## WTi₂ZrC₄ (C2/m)
DFT-PBEsol results
density of states within about 0.2 eV of the Fermi energy: 0.305 states/eV per atom

## AlGaCo (P4₂/mmc)
LDA (VWN) results
density of states within about 0.2 eV of the Fermi energy: 0.506 states/eV per atom